Crystal & System & Method & Sc-Cl distance (breaking bond) [Å] & Sc-Cl Mayer bond order (breaking bond) & H-O distance (breaking bond) [Å] & H-O Mayer bond order (breaking bond) & Sc-O distance (forming bond) [Å] & Sc-O Mayer bond order (forming bond) \\
\hline
transition state of the gas-phase protolysis ScCp2Cl + HCOOH → Sc(HCOO)Cp2 + HCl & along the singlet reaction coordinate & ωB97X-D3(BJ) & 2.90 & 0.36 & 1.53 & 0.09 & 2.19 & 0.78 \\